Compound; Symmetry; Method; Shear elastic modulus [GPa]; E-modulus [GPa]
PtCuF6; P-1; r2SCAN+U; 23; 60
Re2RuIr; P-6m2; r²SCAN; 213; 539
CdPbRb2Br4Cl2; P21/c; r2SCAN+rVV10; 10; 26
Cu5Y2Ca3O10; P4/mmm; r²SCAN; 60; 158